According to LDA, orthorhombic AlInY2 [#38] (remark: doubtful: it includes the strain energy of another functional's geometry) has a formation energy from the elements of -0.5 eV atom⁻¹.